Simulation summary

r²SCAN ΔSCF on r²SCAN+rVV10 geometries run on H-terminated Si(100)-(2×1) (one H per dimer atom), O atom (in C5H13O2Si; bonded to C and Si; one of 2 alike) of the adsorbed product of the step Si-H* + Si(nPr)(OMe)3 → Si-Si(nPr)(OMe)2* + MeOH, coverage 0.85 per nm² (remark: not checked against measurements; the product may have lower forms) finished: core-level O 1s binding-energy shift (relative to O bonded to C and Si in gaseous Si(nPr)(OMe)3) = -1.14 eV, initial-state part of the O 1s shift (relative to O bonded to C and Si in gaseous Si(nPr)(OMe)3) = 0.52 eV, final-state (screening) part of the O 1s shift (relative to O bonded to C and Si in gaseous Si(nPr)(OMe)3) = -1.66 eV
r²SCAN ΔSCF on r²SCAN+rVV10 geometries run on (101)-oriented α-cristobalite SiO2 with a single-silanol surface concentration of 4.9 × 10¹⁴ cm⁻², O atom (in C6H20HfN3O3Sn; bonded to H, Sn and Hf) of the adsorbed product of the step Sn-O-H* + Hf(NMe2)4 → Sn-O-Hf(NMe2)3* + HNMe2 (earlier: SnCl4 binds at O-H and loses Cl as HCl, then H2O replaces the grafted group's Cl with OH, releasing HCl (three times)), coverage 0.61 per nm² (remark: not checked against measurements; the product may have lower forms) finished: core-level O 1s binding-energy shift (relative to O bonded to 2 H in gaseous H2O) = -2.18 eV, initial-state part of the O 1s shift (relative to O bonded to 2 H in gaseous H2O) = 0.58 eV, final-state (screening) part of the O 1s shift (relative to O bonded to 2 H in gaseous H2O) = -2.76 eV
RPBE ΔSCF on r²SCAN+rVV10 geometries run on clean Cu(111), O atom (bonded to C, and to Cu of the surface) of intact adsorbed acetic acid, coverage 1.14 per nm² (remark: not checked against measurements) finished: core-level O 1s binding-energy shift (relative to O bonded to C in gaseous AcOH, after adding the adsorbate-free surface's work function) = -1.41 eV
r²SCAN ΔSCF run on indium zinc oxide (amorphous, 1 In per 3 Zn), O atom (neighbours Zn at 1.84 Å (which has 3 O), Zn at 2.01 Å (4 O), Zn at 2.08 Å (4 O), Zn at 2.35 Å (5 O); 3.54 Å from the defect) at an O vacancy (charge +2; the missing O was bonded to 1 In and 3 Zn; nearest metals In at 2.1 Å, Zn at 2.3 Å, Zn at 2.7 Å, Zn at 3.1 Å and Zn at 3.2 Å) (remark: not checked against measurements; a learned potential made the glass; without the cell's charged background, about 0.2 eV higher per unit of positive charge) finished: core-level O 1s binding-energy shift (relative to its element's mean in the defect-free film) = 0.10 eV
r²SCAN ΔSCF run on InGaZnO4 in a low-density amorphous state at 4.75 g/cm³, O atom (of a hydroxyl; neighbours Ga at 1.81 Å (which has 4 O), Zn at 1.96 Å (4 O); H at 1.034 Å; 1.03 Å from the defect) at interstitial H (charge +1; as a hydroxyl; nearest metals Ga at 2.2 Å, Zn at 2.3 Å, Zn at 2.4 Å, In at 3.1 Å and Ga at 3.1 Å) (remark: a learned potential made the glass; includes a lasting rearrangement of the glass; without the cell's charged background, about 0.2 eV higher per unit of positive charge) finished: core-level O 1s binding-energy shift (relative to its element's mean in the defect-free film) = 1.41 eV
r²SCAN ΔSCF on r²SCAN+rVV10 geometries run on hydroxylated monoclinic ZrO2(-111), with 4.5 bridging OH per nm², O atom (in C7H12NOZr; bonded to H and Zr, and to Zr of the surface) of the adsorbed product of the step O-Zr(C5H5)(NMe2)2* + H2O → O-Zr(C5H5)(NMe2)(OH)* + HNMe2 (earlier: ZrCp(NMe2)3 binds at O-H and loses NMe2 as HNMe2), coverage 0.75 per nm² (remark: not checked against measurements; the product may have lower forms) finished: core-level O 1s binding-energy shift (relative to O bonded to 2 H in gaseous H2O) = -3.24 eV, initial-state part of the O 1s shift (relative to O bonded to 2 H in gaseous H2O) = 0.17 eV, final-state (screening) part of the O 1s shift (relative to O bonded to 2 H in gaseous H2O) = -3.41 eV
PBEsol ΔSCF on r²SCAN geometries run on ordered Hf0.5Zr0.5O2 [Pc], W_{Hf}–O_{i}, polar orthorhombic phase, Hf and Zr in alternate (001) planes, charge +2, on the O site with 2 Zr at 2.04 to 2.16 Å and 1 Hf at 2.13 Å, atom: O with 1 O at 1.44 Å, 2 Zr at 2.11 to 2.15 Å and 1 Hf at 2.70 Å, part of the defect (remark: such values missed their lab check) finished: core-level O 1s binding-energy shift (relative to the mean over O's sites in the perfect crystal) = 2.51 eV
LAK ΔSCF on r²SCAN geometries run on amorphous In-Ga-Zn oxide (In:Ga:Zn = 1:4:1), O atom (neighbours Ga at 1.86 Å (which has 4 O), Ga at 1.88 Å (4 O), Ga at 1.92 Å (4 O)), defect-free, quenched sample 2 (remark: not checked against measurements; a learned potential made the glass) finished: core-level O 1s binding-energy shift (relative to its element's mean in the defect-free film) = 0.46 eV
LAK ΔSCF on r²SCAN geometries run on amorphous Ga2O3, O atom (neighbours Ga at 1.83 Å (which has 4 O), Ga at 1.85 Å (4 O), Ga at 2.10 Å (5 O); 3.38 Å from the defect) at an O vacancy holding one H (charge +1; as H on metal; the missing O was bonded to 3 Ga; nearest metals Ga at 1.8 Å, Ga at 1.9 Å, Ga at 2.4 Å, Ga at 3.3 Å and Ga at 3.6 Å) (remark: not checked against measurements; a learned potential made the glass; without the cell's charged background, about 0.2 eV higher per unit of positive charge) finished: core-level O 1s binding-energy shift (relative to its element's mean in the defect-free film) = 0.26 eV
PBEsol ΔSCF on HSE06 geometries run on Si(001) with an overlayer of SiO2, O atom (bonded to 2 Si at 1.61 to 1.62 Å with an angle of 139°; 5.7 Å into the amorphous SiO2 from the interface) in a stack (remark: atoms' shifts narrowly missed their lab check; one small model of the interface) finished: core-level O 1s binding-energy shift (relative to the mean line inside the amorphous SiO2) = -0.04 eV, initial-state part of the O 1s shift (relative to the mean line inside the amorphous SiO2) = -0.03 eV, final-state (screening) part of the O 1s shift (relative to the mean line inside the amorphous SiO2) = -0.01 eV
LAK ΔSCF on r²SCAN geometries run on amorphous 3:1:2 indium-gallium-zinc oxide, O atom (neighbours In at 2.06 Å (which has 4 O), In at 2.07 Å (5 O), In at 2.17 Å (5 O); 2.08 Å from the defect) at an O vacancy (charge +2; the missing O was bonded to 2 In and 1 Ga; nearest metals In at 2.3 Å, In at 2.4 Å, Ga at 2.6 Å, Zn at 3.4 Å and Ga at 3.5 Å) (remark: not checked against measurements; a learned potential made the glass; without the cell's charged background, about 0.2 eV higher per unit of positive charge) finished: core-level O 1s binding-energy shift (relative to its element's mean in the defect-free film) = 0.15 eV
LAK ΔSCF on r²SCAN geometries run on a-SiO2 between two TiN(001) contacts (1.7 extra O/nm²), O atom (bonded to 2 Si at 1.64 to 1.68 Å and 1 Ti at 2.49 Å; 2.4 Å into the amorphous SiO2 from the electrode's outer plane) in a stack (remark: atoms' shifts narrowly missed their lab check; one small model of the interface; the shift's zero is unsure by a few tenths of an eV) finished: core-level O 1s binding-energy shift (relative to the mean line 3 to 5.5 Å from the metal in the amorphous SiO2) = 0.72 eV
LAK ΔSCF on r²SCAN geometries run on a-HfO2 between two TiN(001) contacts (5.2 extra O/nm²), O atom (bonded to 3 Hf at 2.03 to 2.16 Å; 2.2 Å from the defect's centre; 4.1 Å into the amorphous HfO2 from the electrode's outer plane) at an O vacancy (4.2 Å into the amorphous HfO2 from the electrode's outer plane) in a stack (remark: atoms' shifts narrowly missed their lab check; one small model of the interface; the stack has a lower, rebuilt form; includes a wider rearrangement of the stack; the shift's zero is unsure by a few tenths of an eV) finished: core-level O 1s binding-energy shift (relative to the mean line 3 to 5.5 Å from the metal in the amorphous HfO2 without the defect) = 0.57 eV
PBEsol ΔSCF on HSE06 geometries run on monoclinic HfO2(001) on amorphous SiO2, O atom (bonded to 1 Si at 1.62 Å and 1 Hf at 1.98 Å with an angle of 139°; bonded to the added Hf; 2.4 Å into the amorphous SiO2 from the interface) at interstitial Hf (charge 0; 1.1 Å into the amorphous SiO2 from the interface) in a stack (remark: atoms' shifts narrowly missed their lab check; one small model of the interface; includes a wider rearrangement of the stack; atoms move off their sites) finished: core-level O 1s binding-energy shift (relative to the same atom without the defect) = -1.44 eV, initial-state part of the O 1s shift (relative to the same atom without the defect) = -0.66 eV, final-state (screening) part of the O 1s shift (relative to the same atom without the defect) = -0.78 eV
PBEsol ΔSCF on r²SCAN+rVV10 geometries run on fluorinated m-HfO2(001) with 7.6 bridging F/nm², O atom (bonded to H and C, and to Hf of the surface; donating an H bond to O) of intact adsorbed MeOH, coverage 0.95 per nm² (remark: not checked against measurements; one of several forms of this termination; the surface is metastable, as it has a lower form) finished: core-level O 1s binding-energy shift (relative to O bonded to H and C in gaseous MeOH) = 0.20 eV
r²SCAN ΔSCF on HSE06 geometries run on amorphous-Al2O3/ZnO(11-20) stack, O atom (bonded to 4 Zn at 1.97 to 1.98 Å; 5.6 Å into the ZnO from the interface) in a stack (remark: atoms' shifts narrowly missed their lab check; one small model of the interface) finished: core-level O 1s binding-energy shift (relative to the mean line inside the ZnO) = -0.01 eV
HSE06 ΔSCF on r²SCAN geometries run on cassiterite (SnO2), Ta_{Sn}–V_{Sn}, charge -3, atom: O with 1 Ta at 1.83 Å and 1 Sn at 1.99 Å, 1.8 Å from the defect (remark: such values missed their lab check) finished: core-level O 1s binding-energy shift (relative to the perfect crystal) = -1.57 eV
r²SCAN ΔSCF on HSE06 geometries run on a-Al2O3-coated a-SiO2, O atom (bonded to 1 Si at 1.59 Å and 1 Al at 1.71 Å with an angle of 119°; 2.7 Å from the defect's centre; 0.4 Å into the amorphous SiO2 from the interface) at an O vacancy (charge +2; 1.2 Å into the amorphous Al2O3 from the interface) in a stack (remark: atoms' shifts narrowly missed their lab check; one small model of the interface; includes a wider rearrangement of the stack) finished: core-level O 1s binding-energy shift (relative to the same atom without the defect) = 0.40 eV
PBEsol ΔSCF on HSE06+D3(BJ) geometries run on non-crystalline HfO2 on top of a single MoS2 monolayer, O atom (bonded to 3 Hf at 2.06 to 2.11 Å; 1.5 Å into the amorphous HfO2 from the interface) in a stack (remark: atoms' shifts narrowly missed their lab check; one small model of the interface) finished: core-level O 1s binding-energy shift (relative to the mean line inside the amorphous HfO2) = -0.16 eV, initial-state part of the O 1s shift (relative to the mean line inside the amorphous HfO2) = -0.06 eV, final-state (screening) part of the O 1s shift (relative to the mean line inside the amorphous HfO2) = -0.10 eV
HSE06 ΔSCF on r²SCAN geometries run on amorphous Ga-Zn oxide (Ga:Zn = 1:5), O atom (neighbours Ga at 1.87 Å (which has 4 O), Zn at 1.91 Å (3 O), Zn at 2.07 Å (4 O), Zn at 2.10 Å (4 O); 2.84 Å from the defect) at an O vacancy (charge +2; the missing O was bonded to 4 Zn; nearest metals Zn at 1.9 Å, Zn at 2.4 Å, Zn at 2.7 Å, Zn at 2.8 Å and Ga at 3.1 Å) (remark: not checked against measurements; a learned potential made the glass; includes a lasting rearrangement of the glass; without the cell's charged background, about 0.2 eV higher per unit of positive charge) finished: core-level O 1s binding-energy shift (relative to its element's mean in the defect-free film) = 0.54 eV
HSE06 ΔSCF run on HfO2/SiO2 bilayer on (001) silicon, O atom (bonded to 2 Si at 1.62 Å with an angle of 147°; 3.3 Å from the defect's centre; 2.5 Å into the amorphous SiO2 from the Si/SiO2 interface at the channel's upper face) at a Si dangling bond (backed by two Si and one O) with added OH (charge 0; 0.2 Å into the amorphous SiO2 from the Si/SiO2 interface at the channel's upper face) in a stack (remark: atoms' shifts narrowly missed their lab check; one small model of the interface) finished: core-level O 1s binding-energy shift (relative to the same atom without the defect) = 0.15 eV
LAK ΔSCF on r²SCAN geometries run on amorphous 4:2:3 indium-gallium-zinc oxide, O atom (of those within 4 Å) whose 1s level changes most at an O vacancy holding one H (charge +1) (remark: not checked against measurements; a learned potential made the glass; without the cell's charged background, about 0.2 eV higher per unit of positive charge; some sites include a lasting rearrangement of the glass) finished: core-level O 1s binding-energy shift (relative to its element's mean in the defect-free film, mean over 18 sites) = 0.19 eV, core-level O 1s binding-energy shift (relative to its element's mean in the defect-free film, lowest of 18 sites) = -0.35 eV, core-level O 1s binding-energy shift (relative to its element's mean in the defect-free film, highest of 18 sites) = 0.75 eV
r²SCAN ΔSCF on HSE06 geometries run on amorphous HfO2 on amorphous InGaZn4O7, O atom (bonded to 3 Zn at 1.96 to 2.17 Å and 1 In at 2.13 Å; 2.8 Å into the amorphous InGaZn4O7 from the interface) in a stack (remark: atoms' shifts narrowly missed their lab check; one small model of the interface) finished: core-level O 1s binding-energy shift (relative to the mean line inside the amorphous InGaZn4O7) = -0.57 eV
HSE06 ΔSCF run on amorphous Al2O3 on β-Ga2O3(-201), O atom (bonded to 3 Al at 1.78 to 1.93 Å; 2.3 Å from the defect's centre; 4.6 Å into the amorphous Al2O3 from the interface) at an O vacancy (charge 0; 5.4 Å into the amorphous Al2O3 from the interface) in a stack (remark: atoms' shifts narrowly missed their lab check; one small model of the interface; the glass has partly ordered) finished: core-level O 1s binding-energy shift (relative to the same atom without the defect) = -0.53 eV